Calculated properties

r2SCAN predicts that MnP-type NiSi(010) with 7.9 C atoms/nm², randomly deposited and annealed (mean of 2 realizations, slab cross-section 114 Å²) has a mean length of the Ni–C bonds joining the added atoms to the substrate of 2.05 Å and a mean length of the Si–C bonds joining the added atoms to the substrate of 1.90 Å.